gaseous GeMe3(O2CH)⁺, doublet, cation of: (formato)trimethylgermane | ωB97X-D3(BJ) | smallest C-Ge-O angle: 81 degrees | largest C-Ge-O angle: 147 degrees | O-Ge-O angle: 66 degrees